First-principles data

β-Si3N4 (0001) slab with 6.0 surface NH2 and 6.0 surface NH per square nanometer, etch step (*N)2(*NH)Si(NH2) + HI(g) → (*N)2(*NH)SiI + NH3(g) (HI replacing NH2), 1.50 nm² cell
functional: transition-state theory on rev-vdW-DF2//r2SCAN+rVV10
remark: r2SCAN+rVV10 missed its lab check on barriers; a higher saddle may lie on the way; the saddle covers only a later part of the step; the saddle may be that of another motion
log10 of the rate per empty site in s⁻¹ for gas-phase reactant at 1 Torr crossing the barrier at 25 °C: -11.2
log10 of the rate per empty site in s⁻¹ for gas-phase reactant at 1 Torr crossing the barrier at 250 °C: -5.0
log10 of the rate per empty site in s⁻¹ for gas-phase reactant at 1 Torr crossing the barrier at 600 °C: -1.7
log10 of the rate constant of crossing the barrier in s⁻¹ from the start of the path, 25 °C: -16.6
log10 of the rate constant of crossing the barrier in s⁻¹ from the start of the path, 250 °C: -3.5
log10 of the rate constant of crossing the barrier in s⁻¹ from the start of the path, 600 °C: 3.5

rutile tin dioxide, substitutional zinc impurity at the tin site (ZnSn), in its lowest form at each charge
functional: DFT-HSE06
remark: not checked against measurements
change in defect formation energy at -1.5% volumetric strain under hydrostatic deformation, charge state -2, Fermi level at the VBM: 55 meV
change in defect formation energy at +1.5% volumetric strain under hydrostatic deformation, charge state -2, Fermi level at the VBM: -62 meV
ΔE_form (-2% biaxial strain, (001) plane, q = -2, E_F at VBM): 116 meV
ΔE_form (+2% biaxial strain, (001) plane, q = -2, E_F at VBM): -145 meV
ΔE_f (q = -2, E_F = E_VBM) at -1% strain under uniaxial stress along [100]: 17 meV
ΔE_f (q = -2, E_F = E_VBM) at +1% strain under uniaxial stress along [100]: -10 meV

Pca2_1 HfO2 (101) slab in vacuum (8 cation layers), polar axis c, with 5 H2O taken up on each face per 36 Å² cell
functional: r2SCAN+rVV10
remark: not checked against measurements; it may have no barrier to the lower form; only metastable
mean cation q_Bader (cation layer 1 from the +P face): 2.68 e
mean cation q_Bader (cation layer 2 from the +P face): 2.66 e
mean cation q_Bader (cation layer 3 from the +P face): 2.66 e
mean cation q_Bader (cation layer 4 from the +P face): 2.66 e
mean cation q_Bader (cation layer 5 from the +P face): 2.67 e
mean cation q_Bader (cation layer 6 from the +P face): 2.66 e

gas-phase dissociation GeMe3(NH2)⁺ → GeMe2(NH2) + CH3⁺
functional: ωB97M-V//ωB97X-D3(BJ)
remark: not checked against measurements
0 K dissociation energy: 4.64 eV

the Σ73 (830)[001] symmetric tilt grain boundary in fcc Rh
functional: LAK + Landauer transport
remark: the same calculation in r2SCAN missed its lab check
RA: 0.477 fΩ m²
average electron reflection coefficient: 53.2 %
area-normalised Landauer conductance, G/A: 1.115 ×10¹⁵ S/m²

F_S point defect in suspended monolayer GaS
functional: DFT-HSE06
remark: such sites, shapes and spins missed their lab check
total magnetic moment (spin only) in charge state +1: 0.0 μ_B
nearest-neighbor distance of the F atom (to Ga) in the +1 charge state: 2.05 Å
net Bader charge of F in the +1 charge state: -0.81 e
total magnetic moment (spin only) in charge state 0: 1 μ_B
nearest-neighbor distance of the F atom (to Ga) in the 0 charge state: 1.97 Å
net Bader charge of F in the 0 charge state: -0.82 e

α-cristobalite SiO2(101) with a single-silanol density of 4.9 nm⁻², band of the Si-O stretch of OH bonded to Si (mixed with the motion of the slab's own bonds; one mode per cell) at the reacting site after the step O-H* + RuCp2 → O-Ru(C5H5)* + CpH, 1.6 nm² cell
functional: r2SCAN+rVV10
remark: such values missed their lab check in r2SCAN+rVV10; the product may have lower forms
harmonic frequency: 927 cm⁻¹
harmonic frequency ω of the deuterated analog (D for H): 928 cm⁻¹

one chromium atom on an unsupported 1H-WSe2 monolayer with a pair of selenium vacancies stacked directly above one another in the two faces
functional: r2SCAN+rVV10
remark: this method missed its lab check
E_sheet + E_free atom − E_sheet+atom at the most stable site: 2.33 eV
energy relative to bulk Cr at its deepest site: 1.42 eV
ΔE_min (ref. adatom on pristine sheet): -1.44 eV

amorphous InGaZnO4 quenched at 3 K/ps, O atom (bonded to 1 In, 1 Ga and 2 Zn at 1.97 to 2.14 Å), defect-free, quenched sample 1
functional: r2SCAN with semicore states
remark: such values missed their lab check; a learned potential made the glass
¹⁷O QCC (C_Q): -1.16 MHz

H-covered Si0.5Ge0.5(001)-2×1, strained to the lattice of Si (−2.0%), reaction BH3(g) + H* → BH2* + H2(g) (exchange with a surface group; the two bonds swap partners) at a surface Si atom, 2.36 nm² cell
functional: RPBE//r2SCAN+rVV10
remark: not checked against measurements; one random arrangement of the alloy; other bonds change too
energy barrier measured from an intermediate: 0.61 eV
ΔE‡ measured from the infinitely separated reactants: 0.12 eV
reverse barrier height with respect to the products in their adsorbed state: -0.06 eV
overall energy barrier including desorption (largest rise from any state to a later one): 0.68 eV

YNi2Ge2 in I4/mmm, r2SCAN structure
functional: PBEsol + Boltzmann transport with a constant mean free path
remark: the same calculation in r2SCAN missed its lab check
single-band carrier concentration at 295 K from the absolute value of the mean R_H: 18.7 ×10²² cm⁻³
Hall mobility per nm of mean free path at 295 K: 0.301 cm²/Vs

the gas-phase reaction Ga(tBu)3 + NH3 → Ga(tBu)2(NH2) + isobutane
functional: PBE0-D3(BJ)
remark: not checked against measurements
ΔrH(298 K): -85.8 kJ mol⁻¹
reaction entropy at 298 K and 1 bar: 36 J/(mol K)

tetragonal (P42/nmc) Hf0.5Zr0.5O2 with Y on 3.12% of the cation sites, Gd on 3.12% of the cation sites and compensating vacancies on 1.56% of the O sites, stress-free, one quasi-random Hf15Zr15YGdO63 cell
functional: r2SCAN+rVV10
remark: this method missed its lab check
relative energy with respect to the ferroelectric Pca2_1 phase: 20.0 meV per formula unit

the gas-phase dissociation ScI → Sc + I
functional: r2SCAN-D4//ωB97X-D3(BJ)
remark: not checked against measurements; includes a large, rough spin-orbit shift; a ground state's spin is unsure
ΔE_diss(0 K): 3.55 eV

Ru(0001), with a full layer of H in fcc hollows, reaction BuSH → SBu* + H* (by S-H scission; BuSH = butanethiol), 1.01 nm² cell, gas at 10 Pa
functional: transition-state theory on rev-vdW-DF2//r2SCAN+rVV10
remark: this method missed its lab check on sticking probabilities; assumes that the H is carried off
log10 of the net turnover frequency in s⁻¹ at 150 °C, neglecting competing reactions: -4.7
log10 of the net turnover frequency in s⁻¹ at 250 °C, neglecting competing reactions: -4.0
log10 of the net turnover frequency in s⁻¹ at 350 °C, neglecting competing reactions: -3.5
log10 of the net turnover frequency in s⁻¹ at 450 °C, neglecting competing reactions: -3.1

NBN/Mo(321)
functional: rev-vdW-DF2
minimum adsorbate–surface N–Mo distance: 2.04 Å
minimum adsorbate–surface B–Mo distance: 2.36 Å
d_N–B of the adsorbed species: 1.39 Å

W(110) (bare) against a-Si3N4 terminated by NH2 at 4.3 per nm² and NH at 4.3 per nm², initial uptake of bis(tert-butylimido)bis(dimethylamido)molybdenum after the inhibitor acetylacetone (enol) (100 Pa; a full layer wherever it stays), precursor at 10 Pa
functional: transition-state theory on r2SCAN+rVV10 (no better than guessing on published processes)
remark: this method missed its lab check on sticking probabilities; first steps on ideal surfaces, not a film's selectivity; one patch of a glass that a learned potential made; the slab has a lower form; this approach missed its lab check on selectivity; uptake on W(110) is rough
log10 of the uptake rate ratio of W(110) to Si3N4 at 150 °C: -41.9
log10 of the uptake rate ratio of W(110) to Si3N4 at 250 °C: -34.8

Ge-substituted Pca2₁ Hf0.5Zr0.5O2, 6.25% of cation sites, (111) film at +2% biaxial strain, one quasi-random Hf15Zr15Ge2O64 cell, uniform polarization reversal with the polar and spacer layers swapping roles
functional: r2SCAN+rVV10
remark: not checked against measurements
end-point energy difference of the switching path (final minus initial) at fixed dopant arrangement: 0.7 meV per formula unit
P_s along c (ΔP/2): 36.9 μC cm⁻²
spontaneous polarization P_s perpendicular to the film plane: 21.0 μC cm⁻²

wurtzite AlN with Ca on 8.33% of the cation sites and Hf on 8.33% of the cation sites, (0001) film at +1% biaxial strain, one quasi-random Al40Ca4Hf4N48 cell
functional: DFT (LDA)
remark: not checked against measurements
longitudinal wave velocity along the c axis at constant electric displacement: 8.51 km/s

Cl⁻ formation from gaseous CoCl2(NH2) by electron-induced ion-pair dissociation, leaving CoCl(NH2)⁺
functional: r2SCAN-D4//ωB97X-D3(BJ)
remark: not checked against measurements; a ground state's spin is unsure
thermochemical threshold at 0 K: 8.21 eV

Co (cobalt) in P63/mmc, (0001) cleavage through a layer of substitutional Zn on Co sites, 4.78 Zn per nm² or 1 per 4 primitive cells of the plane, neutral cell, cut between atomic planes 1.98 Å apart, with Zn on the relaxed surface after cleaving
functional: DFT-PBEsol
Zn Bader charge: 0.11 e
minimum Zn-Co distance: 2.483 Å
Zn height above the topmost host atom: 0.35 Å
μ(Zn): 0.07 μ_B

AlN in P63mc, wurtzite structure, in tension along [2-1-10], other stresses relaxed
functional: DFT-r2SCAN
remark: not checked against measurements
engineering tensile strain at peak stress: 17.5 %

amorphous In-Ga oxide (In:Ga = 1:2), Ga atom (neighbours O at 1.88, 1.94, 2.11 and 2.12 Å; nearest metal Ga at 2.87 Å; 1.88 Å from the defect) with the most spin in its sphere at an O vacancy (charge +1; the missing O was bonded to 2 In and 1 Ga; nearest metals Ga at 1.9 Å, In at 2.7 Å, Ga at 3.0 Å, Ga at 3.2 Å and In at 3.2 Å)
functional: HSE06 on r2SCAN geometries
remark: not checked against measurements; a learned potential made the glass; it may ionize in a larger cell; this method's Ga and In couplings were 30 to 70% too small in two measured radicals; the isotropic part lacks core polarization; this form is never the stable one in HSE06
isotropic hyperfine coupling a_iso of gallium-69: 4036 MHz
⁶⁹Ga principal hyperfine coupling (smallest in magnitude): 3963 MHz
intermediate-magnitude principal value of the ⁶⁹Ga hyperfine tensor: 3968 MHz
⁶⁹Ga HFC tensor principal value of greatest magnitude: 4178 MHz

the aqueous cleavage of the Si-N bond of Si(NHSiH3)(NH2)2-NHSiH3 (a cluster model of silicon nitride) by F⁻, 3 further explicit waters, etchant at 1 mol/L, associative path
functional: ωB97M-V/SMD//B3LYP-D4
remark: this method missed its lab check
electronic energy ΔE of the prereaction complex referenced to the free reactants: -42.0 kJ mol⁻¹
ΔE_elec of TS1 (Si-F formation) vs. separated reactants: -19.1 kJ mol⁻¹
electronic energy of the first intermediate (adduct) relative to the separated reactants: -39.1 kJ mol⁻¹
relative electronic energy of TS2 (H transfer, separated reactants as zero): 0.9 kJ mol⁻¹
electronic energy of the second intermediate (adduct) relative to the isolated reactants: -10.6 kJ mol⁻¹
electronic energy of the third transition state (Si–N bond breaking) with respect to the separated reactants: 9.3 kJ mol⁻¹

Ru2Al3 in I4/mmm, Si on Al's site, the 2a Al site
functional: DFT-r2SCAN
remark: not checked against measurements
ΔE_f relative to the most stable Si site (Ru-rich limit set by E_f = 0 for a native defect): 0.32 eV
ΔE_f relative to the most stable Si site (Al-rich limit set by E_f = 0 for a native defect): 0.32 eV
formation energy relative to the most stable Si site, at the midpoint of the chemical potential range: 0.32 eV

periodic anatase TiO2/SiO2 (001) heterostructure, 3 and 1 cation planes in turn, stress-free, space group C2
functional: r2SCAN+rVV10
remark: not checked against measurements
mean distance between titanium and its coordinating neighbours: 1.935 Å
length of the shortest bond to any titanium atom: 1.882 Å
effective number of neighbours coordinating titanium: 5.8
maximum displacement of titanium atoms from their ideal sites: 0.23 Å
mean distance between silicon and its coordinating neighbours: 1.787 Å
length of the shortest bond to any silicon atom: 1.724 Å

Cl_ad on the Al/Ir-terminated (110) facet of IrAl
functional: rev-vdW-DF2
zero-point energy change on adsorption (ΔZPE): 0.02 eV
Bader net charge Q_ads: -0.66 e
adsorption-induced work function shift Δφ for a surface area of 1.02 nm² per adsorbate: -0.01 eV
harmonic ν_max of the adsorbate: 225 cm⁻¹

Pt_5 on tetragonal W2N (β-Mo2N type), clean (001) surface, lowest heaped or upright form
functional: DFT-PBEsol
remark: the surface is metastable, as it has a lower form
shortest Pt-Pt internuclear distance in the cluster: 2.53 Å
shortest distance to a surface N atom: 2.04 Å
Q_Bader of the cluster: -2.29 e
Hirshfeld net spin population N↑ − N↓ of the cluster: 0.0 μ_B
adhesion energy relative to the free cluster frozen in its supported geometry (positive = bound): 18.18 eV

aqueous deprotonation step [Sn(OH)5(H2O)]⁻ → [Sn(OH)6]²⁻ + H⁺
functional: PBE0-D3(BJ)/SMD//B3LYP-D4 with no outer waters and a literature proton hydration energy
remark: the same calculation in ωB97M-V/SMD missed its lab check; the method's mean absolute error on like measurements is 4.1 log units
pKa value at 25 °C: 13.2

interfacial W at coincident Ru(0001)/low-quartz SiO2(0001) (O-terminated), one solute atom per 0.82 nm², matched at 13:4 surface cells, rotated by 13.9°, SiO2 strained by -0.9% and -0.9%
functional: DFT-r2SCAN
remark: this method missed its lab check; an idealized interface, with no sites tried inside the SiO2; the fracture surfaces are metastable; the bare oxygen-rich face may have a lower form
effect of solute on work of separation, per solute atom, Rice-Wang (positive = cohesion-enhancing, negative = embrittling), Ru-side fracture surface carrying the solute: 0.88 eV
ΔW_sep per unit area, solute staying with the Ru slab on separation: 0.17 J/m2

unsupported (10-10) nanosheet of 8 cation layers taken from the wurtzite polymorph of ZnO (P6_3mc), bare
functional: r2SCAN+rVV10
remark: not checked against measurements
avg. bond length (cation layer no. 1 from the surface, top/bottom avg.): 1.923 Å
avg. bond length (cation layer no. 2 from the surface, top/bottom avg.): 1.969 Å
avg. bond length (cation layer no. 3 from the surface, top/bottom avg.): 1.969 Å
avg. bond length (cation layer no. 4 from the surface, top/bottom avg.): 1.970 Å

gaseous AuMe(SMe2)
functional: PBE0-D3(BJ)
magnitude of the dipole moment: 5.15 D
HOMO level: -6.42 eV
calculated HOMO-LUMO separation: 5.92 eV
E_ZPE: 297.2 kJ mol⁻¹
standard-state entropy at 298 K: 402 J/(mol K)
harmonic frequency of the strongest IR band: 3032 cm⁻¹